DFT results

| formula | space group | method | result | experimental value |
|---|---|---|---|---|
| CsNb3S6 | #1 | r2SCAN | density 3.77 g/cm³; energy above competing phases 42 meV/atom; cohesive energy 5.15 eV/atom; states at Fermi level 0.33 per eV per atom | - |
| MgIr3Al2 | #65 | r2SCAN | density 13.21 g/cm³; energy above competing phases -4 meV/atom; cohesive energy 5.94 eV/atom; states at Fermi level 0.17 per eV per atom | - |
| chalcopyrite CuFeS2 | - | r2SCAN+rVV10 | density 4.29 g/cm³; cohesive energy 4.33 eV/atom | density 4.2 g/cm³ |
| Sc7Zr10Ru3 | #1 | r2SCAN | density 5.95 g/cm³; energy above competing phases 139 meV/atom; cohesive energy 5.30 eV/atom; states at Fermi level 1.05 per eV per atom | - |
| HgTaS2 | #57 | r2SCAN+rVV10 | density 8.62 g/cm³; energy above competing phases -16 meV/atom; cohesive energy 4.73 eV/atom; states at Fermi level 0.46 per eV per atom | - |
| K2Ge2Si2O7 | P-3m1 | r2SCAN | density 3.39 g/cm³; energy above competing phases -33 meV/atom; cohesive energy 5.35 eV/atom | - |
| V2O5 | #12 | r2SCAN+rVV10 | density 3.33 g/cm³; energy above competing phases 47 meV/atom; cohesive energy 5.90 eV/atom | V2O5 (Pmmn): cohesive energy 5.56 eV per atom; V2O5 (rhombic, Pmmn): density 3.357 g/cm³ (291 K) |
| VMo7 | #229 | r2SCAN | density 9.77 g/cm³; energy above competing phases 5 meV/atom; cohesive energy 5.56 eV/atom; states at Fermi level 0.51 per eV per atom | - |
| Co2H | #224 | r2SCAN | density 8.02 g/cm³; energy above competing phases 216 meV/atom; cohesive energy 3.71 eV/atom; states at Fermi level 0.67 per eV per atom | - |
| K3Sn2O3Br | #164 | r2SCAN+rVV10 | density 3.77 g/cm³; energy above competing phases 25 meV/atom; cohesive energy 3.88 eV/atom | - |
| LaMg2I7 | #12 | r2SCAN+rVV10 | density 4.87 g/cm³; energy above competing phases 11 meV/atom; cohesive energy 3.24 eV/atom | - |
| MgZn | P63/mmc | r2SCAN | density 4.23 g/cm³; energy above competing phases 38 meV/atom; cohesive energy 1.68 eV/atom; states at Fermi level 0.27 per eV per atom | - |
| Y3Co4Ga7 | #71 | r2SCAN | density 7.12 g/cm³; energy above competing phases 81 meV/atom; cohesive energy 4.10 eV/atom; states at Fermi level 0.47 per eV per atom | - |
| Ta3Te2 | #67 | r2SCAN+rVV10 | density 8.86 g/cm³; energy above competing phases 93 meV/atom; cohesive energy 6.21 eV/atom; states at Fermi level 0.22 per eV per atom | - |
| YAu2 | #139 | r2SCAN | density 12.80 g/cm³; energy above competing phases -69 meV/atom; states at Fermi level 0.35 per eV per atom | - |
| FeRh3 | #221 | r2SCAN | density 11.23 g/cm³; energy above competing phases 17 meV/atom; states at Fermi level 0.87 per eV per atom | - |
| GaAlI2Cl2 | #63 | r2SCAN+D4 | density 3.28 g/cm³ | - |
| TcSn2 | #87 | r2SCAN | density 9.28 g/cm³; cohesive energy 4.25 eV/atom; states at Fermi level 0.405 per eV per atom | - |
| ilmenite-type CuVO3 | #148 | r2SCAN | density 5.47 g/cm³; energy above competing phases -7 meV/atom; cohesive energy 5.33 eV/atom | - |
| Hf3AsSe3 | #176 | r2SCAN | density 8.10 g/cm³; energy above competing phases 35 meV/atom; cohesive energy 5.56 eV/atom; states at Fermi level 0.55 per eV per atom | - |
| Hg3As4O12 | #162 | r2SCAN | density 6.96 g/cm³; energy above competing phases 0 meV/atom; cohesive energy 3.57 eV/atom | - |
| RhPdBe2 | #225 | r2SCAN | density 8.77 g/cm³; energy above competing phases 12 meV/atom; cohesive energy 4.94 eV/atom; states at Fermi level 0.23 per eV per atom | - |
| PbBiAs | #156 | r2SCAN+rVV10 | density 9.04 g/cm³; energy above competing phases 12 meV/atom; cohesive energy 2.96 eV/atom; states at Fermi level 0.127 per eV per atom | - |
| Li3YBr4Cl2 | #5 | r2SCAN+rVV10 | density 3.44 g/cm³; energy above competing phases 10 meV/atom; cohesive energy 3.82 eV/atom | - |
| K2PtP2 | Cmcm | r2SCAN+rVV10 | density 4.33 g/cm³; energy above competing phases 28 meV/atom; cohesive energy 3.64 eV/atom | - |
| PaCP | P4/nmm | r2SCAN | density 9.66 g/cm³; energy above competing phases 405 meV/atom; cohesive energy 6.36 eV/atom; states at Fermi level 0.32 per eV per atom | - |
| LiLuCu2P2 | #164 | r2SCAN | density 7.06 g/cm³; energy above competing phases -13 meV/atom; cohesive energy 4.27 eV/atom; states at Fermi level 0.05 per eV per atom | - |
| RaBrF | #129 | r2SCAN | density 6.51 g/cm³; energy above competing phases -68 meV/atom; cohesive energy 4.59 eV/atom | - |
| Ba3Pd2 | #166 | r2SCAN | density 4.97 g/cm³; energy above competing phases 43 meV/atom; cohesive energy 3.33 eV/atom; states at Fermi level 0.39 per eV per atom | - |
| LuYAu2 | Fm-3m | PBEsol | density 12.58 g/cm³; states at Fermi level 0.55 per eV per atom | - |
| Ra2PdZrO6 | #164 | r2SCAN | density 7.44 g/cm³; cohesive energy 5.42 eV/atom | - |
| Rb2Pb4O7 | P-1 | r2SCAN | density 7.40 g/cm³; energy above competing phases -7 meV/atom; cohesive energy 3.78 eV/atom | - |